Computed values

When arsenopyrite-type rhodium diantimonide is calculated with N12, the formation energy is -0.52 eV atom⁻¹.

When Ti₄PbC₂Se in P6̄m2 is calculated with TM (remark: doubtful: it includes the strain energy of another functional's geometry), the formation energy is -0.93 eV atom⁻¹.

We ran DFT (r2SCAN) on Co4Pt3 in Imm2 (remark: doubtful: it includes the strain energy of another functional's geometry) and found that its formation energy is -0.08 eV atom⁻¹.

We ran TPSS on Pb₂FeMoO₆ (lead iron molybdenum oxide) in P4/mmm (remark: doubtful: it includes the strain energy of another functional's geometry) and found that its formation energy is -1.47 eV atom⁻¹.

When HgZnSe2 in Pmc21 is calculated with DFT (LDA) (remark: doubtful: it includes the strain energy of another functional's geometry), the formation energy is -0.39 eV atom⁻¹.

We ran DFT (LDA) on MgAl₂GeO₆ in P3̄m1 (remark: doubtful: it includes the strain energy of another functional's geometry) and found that its formation energy is -2.76 eV atom⁻¹.

When Ga₄SbBi₃ in R3m is calculated with PET-MAD-S 1.6 (machine-learned potential), the formation energy is -0.08 eV atom⁻¹.

When BaAg2GeSSe3 in Cm is calculated with DFT-PBEsol, the formation energy is -0.71 eV atom⁻¹.

We ran DFT-PBEsol on CrPt₃ intermetallic in Pmmn (remark: not the ground state) and found that its formation energy is -0.15 eV atom⁻¹.

We ran DFT-PBEsol on CrCu₃ intermetallic in I4/mmm and found that its formation energy is 0.23 eV atom⁻¹.

We ran MACE-MPA-0 (machine-learned potential) on RuNi2Si4 in R-3m and found that its formation energy is -0.37 eV atom⁻¹.

We ran vdW-DF-cx on Ir₄Hg₃Si (iridium mercury silicide) in I4/mmm and found that its formation energy is 0.06 eV atom⁻¹.